First-principles data

Sr24ZrSn3O32 (Pm-3m, cubic) by r²SCANh → calculated electronic band gap 4.00 eV
Mn2CoSn (Imm2, orthorhombic) by DFT (r2SCAN) → mean formation energy of a set of vacancies 0.50 eV
Ca2LaFe2GaO8 (Pm, monoclinic) by hybrid DFT (HSE06) → calculated electronic band gap 3.52 eV
thoreaulite (SnTa2O6) by hybrid DFT (HSE06) → calculated electronic band gap 3.12 eV
LiCd2GaS4 (I-42m, tetragonal) by r²SCAN+rVV10 → bulk modulus B 54 GPa
ScGeTe3 (P21/m) by r²SCAN+rVV10 → formation energy from the elements -0.67 eV per atom
Ti6ZnSn (P-6m2), (0001) surface by DFT (r2SCAN) → surface energy γ 1.68 J m-2
InGeTe (R-3m, rhombohedral) by hybrid DFT (HSE06) → calculated electronic band gap 0.19 eV
Pr3Si6N11 (P4bm), (111) surface by band alignment in G0W0 (on r²SCAN's bands) (remark: from the mean of two faces 1.3 eV apart; 4f levels left out) → E_vac − E_VBM (G0W0, lowest-energy surface) 6.12 eV, G0W0 electron affinity 1.43 eV
SrCuSeF (P4/nmm) by hybrid DFT (HSE06) → hole Fermi surface complexity factor (HSE06) 2.3, m_h* in the lightest direction (HSE06) 0.64 mₑ, minimum vertical separation between the two highest valence bands near the VBM (HSE06) 0.13 eV, assured HSE06 complexity factor for holes 2.0, assured HSE06 hole DOS effective mass 1.46 mₑ
PdTe (P4_2/m, tetragonal) by r²SCAN+rVV10 → modulus of rigidity 15 GPa, Young's modulus E 41 GPa
Mg24Ni7PdO32 (Pm-3m, cubic) by r²SCAN+U → cell volume per atom 9.3 Å^3/atom
Re2Al (I4/mmm) by DFT (PBEsol) → modulus of rigidity 150 GPa, Young's modulus E 381 GPa
ordered Hf0.5Zr0.5O2 (P2_1/c, monoclinic) by r²SCAN+rVV10 → elongation of the equilibrium crystal shape 1.17, degree of flatness of the equilibrium particle shape 1.005, proportion of the equilibrium particle surface occupied by the dominant facet type 29 %, surface energy weighted by Wulff facet area fractions 1.66 J m-2, energy of formation for a particle 5 nanometres in size -3.602 eV per atom, degree of sphericity of the equilibrium crystal habit 0.94
TmZr2Pd9 (P4/mmm) by DFT (r2SCAN) → modulus of rigidity 84 GPa, Young's modulus E 217 GPa
Ba2CaO3 (P-3m1), interstitial B by DFT (r2SCAN) (remark: may include the filling of a band) → E_bind (single B interstitial) -1.61 eV